monoclinic zirconium(IV) oxide in P21/c, #14, N on the O site, charge -1, on the O site with 4 Zr at 2.15 to 2.27 Å, atom: Zr with 6 O at 2.07 to 2.28 Å and 1 N at 2.13 Å, 2.1 Å from the defect
functional: r2SCAN meta-GGA
Zr Bader charge q (ground state): 2.60 e
Zr Bader charge variation ΔQ with respect to the perfect lattice: -0.06 e